Simulation summary

1. Ag1 As2 Cu1 S2 in P21/c, (2,2) superlattice: r²SCAN average bond length from Cu to its 4 closest atoms 2.327 Å, average bond length from Ag to its 4 closest atoms 2.537 Å
2. CuAgIn2Te4 in Pm, 1 + 1 superlattice: r²SCAN average bond length from Cu to its 4 closest atoms 2.599 Å, average bond length from Ag to its 4 closest atoms 2.784 Å